Simulation summary

formula & space group & system & functional & remark & work function Φ [eV] \\
\hline
Co5 Fe1 Pd1 (11-20) & R3m & d_slab = 5.1 Å & r2SCAN meta-GGA & - & 4.40 \\
Cu1 Mg3 Y3 Zn2 (10-10) & P-62m & d_slab = 6.4 Å & DFT (PBEsol) & - & 3.09 \\
Sc3RuCo2Sn3 & P-62m & (10-10) surface, 6.4 Å film & BEEF-vdW & - & 3.98 \\
Ag2 Pd5 Zr1 (100) & I4/mmm & d_slab = 8.1 Å & r2SCAN meta-GGA & - & 4.51 \\
Bi3AsSe2 & C2/c & (010) surface, 20.7 Å film & r2SCAN meta-GGA & - & 3.79 \\
Cr1 W1 (001) & P4/nmm & d_slab = 18.0 Å & DFT-LDA & - & 4.57 \\
Al1 Nb1 Rh2 & - & (110)-oriented film, approximately 8 Å thick, with Cd on the outermost Al sites & BEEF-vdW & - & 4.64 \\
Br6 Rb2 W1 (111) & Fm-3m & d_slab = 17.9 Å & optB88-vdW & - & 4.41 \\
Ba1 Bi2 Mn2 (100) & I4/mmm & d_slab = 6.8 Å & HSE12 & not the ground state; doubtful & 3.27 \\
Al2 Pr1 Si2 (10-11) & P-3m1 & d_slab = 6.4 Å & DFT (PBEsol) & - & 3.68 \\
Mo2 Re1 S5 Te1 & Cm & 2D form, 2L & rVV10 & doubtful & 4.81 \\
B2 Ti2 W1 & - & (100)-oriented film, thickness ≈ 9 Å, indices referred to the ordered cell & HSE06 hybrid DFT & - & 3.86 \\
Rh1 S3 Sb1 & - & Sn substituting for Rh (Sn(Rh)) in a sheet, 1 in every 8 substituted & DFT-LDA & doubtful & 5.09 \\
Zr6CuAs2 & P-62m & (10-10) surface, 19.2 Å film & optPBE-vdW & - & 3.83 \\
BaRhPdSb2 & - & (100) film, about 9 Å thick (on the ordered crystal's own axes) & r2SCAN meta-GGA & - & 3.85 \\
Hf2 Ir3 Mg1 (110) & P4/mmm & d_slab = 8.9 Å & DFT (PBEsol) & - & 4.45 \\
Mg3 Sr4 (101) & I4/mmm & d_slab = 8.1 Å & HSE06 hybrid DFT & - & 2.58 \\
Ge1 S1 Y1 (100) & I4/mmm & d_slab = 3.7 Å & vdW-DF3-opt2 & - & 4.64 \\
Au5 Cu3 (110) & P4/mmm & d_slab = 10.0 Å & r2SCAN+SOC & - & 4.91 \\
monoclinic wolframite-type copper tungstate (001) & - & d_slab = 5.0 Å & AM05 & not the ground state; doubtful & 7.03 \\
Al1 Co1 Cu1 (100) & P21/m & d_slab = 11.5 Å & HSE03 & - & 4.44 \\
Al1 Pd2 & - & (001)-oriented film, thickness t ≈ 15 Å & DFT-LDA & - & 5.15 \\
ScFeIrRh & F-43m & (110) surface, 6.5 Å film & r2SCAN meta-GGA & - & 4.33 \\
manganese dioxide (MnO2) & - & (001)-oriented film, approximately 10 Å thick, with Se on the outermost O sites & r2SCAN meta-GGA & - & 5.75 \\
Hf1 S2 Se2 Zr1 & - & F substituting for S (F(S)) (next to 2 Hf and 1 Zr) in a sheet, 1 in every 12 substituted & HSE06 hybrid DFT & doubtful & 4.95 \\
Cu1 Sb1 Ti1 (001) & I4/mmm & d_slab = 20.1 Å & vdW-DF2 & - & 4.22 \\
Cu1 Mg1 Pd2 & - & (110)-oriented film, approximately 11 Å thick, with Al on the outermost Cu sites & DFT (PBEsol) & - & 4.38 \\
Au2 Si1 Te4 & - & (101)-oriented film, thickness ≈ 10 Å, indices referred to the ordered cell & r2SCAN meta-GGA & - & 4.99 \\
In6 Mg1 Sn2 (10-10) & P-3m1 & d_slab = 9.0 Å & mTASK & - & 3.65 \\
Ru1 Si1 Ta1 (010) & Pnma & d_slab = 3.8 Å & HSE06 hybrid DFT & - & 4.66 \\
Co1 Si1 V1 (11-20) & R-3m & d_slab = 7.5 Å & GAM & doubtful & 4.30 \\
Au2ZnGa2 & P-3m1 & (0001) surface, 10.5 Å film & TASK & doubtful: the k-mesh, or the interpolation on it, may be too coarse & 4.50 \\